OFR2 gives MgHg2Se3 (Imm2) (remark: doubtful: it includes the strain energy of another functional's geometry) an E_f of -0.6 eV per atom.
SevenNet-l3i5 (machine-learned potential) predicts that CsRbMgCrH6 (P3m1) has a transverse acoustic velocity v_T in polycrystalline form of 1.839 km/s and a θ_D from the mean sound velocity of 234.1 K.
r2SCAN gives the (010) surface of ordered Cd0.8Hg0.2S0.8Se0.2 (Cm) (4.2 Å film) a surface energy of 0.3 J/m2.
LDA gives a Mn substitutional on Sb (site 4 of 4) in Sb4Te3 (R-3m) (3.12% Mn) (remark: doubtful: the moment doesn't fit the electron count, so bands are partly filled on this k-mesh) a M_tot per cell of 4.931 μ_B and a maximum local spin moment of 4.035 μ_B.
r2SCAN gives a neutral Ga vacancy (6-fold site) in Ni6ZnGa8 (R-3) (30-atom cell, from the pure elements) a defect formation energy of 2.2 eV.
MS-B86bl gives Si4PN3 (C2/m) a threshold energy for strong absorption (10 per micrometer) of 2.030 eV, a reflectance R at λ = 589 nm of 27.98 %, a 589 nm refractive index of 3.132, an imaginary refractive index (589 nm) of 0.566, a 193 nm refractive index of 2.501 and an imaginary refractive index (193 nm) of 1.369.
PBEsol predicts that the (100) surface of TaNbSe8 (P422) (5.9 Å film) has a work function Φ of 4.6 eV.
HSE06 predicts that a neutral Sn vacancy (next to 3 Ge and 1 Sn) in ordered Sn0.5Ge0.25Si0.25 (P-6m2) (32-atom cell) has a N(E) within ~0.4 eV of E_F of 0.126 states/eV per atom.
GAM predicts that MoNi8 (I4/mmm) has a N(E) within ~0.4 eV of E_F of 1.318 states/eV per atom.
SOGGA predicts that a Ge substitutional on Cu in chalcopyrite copper aluminium ditelluride (1 in 8) has a substitution energy E_sub of 2.3 eV.
PBEsol predicts that Ni7Si3 (C2/m) has a theoretical E_gap of 0.0 eV.
PBEsol predicts that a Sn substitutional on Pb (5-fold site) in ordered Cs0.75Na0.25Pb (P21/m) (1 in 16) has a substitution energy E_sub of -0.1 eV.
PBEsol gives a Cd substitutional on Ag (site 1 of 2) in PtAu5Ag4 (P4/mmm) (1 in 16) a N(E) within ~0.4 eV of E_F of 0.363 states/eV per atom.
r2SCAN gives the (010) surface of SrCaAuAl (Amm2) (6.5 Å film) a surface energy of 0.7 J/m2.
vdW-DF-cx gives a two-dimensional structure of Pb5S2I6 (C2/m) (1 layer) a reciprocal of the direction-averaged inverse hole effective mass of 1.740 mₑ.
r2SCAN gives the (010) surface of ordered In0.8Ga0.2P0.8As0.2 (Imm2) (6.2 Å film) an electron affinity χ of 4.7 eV.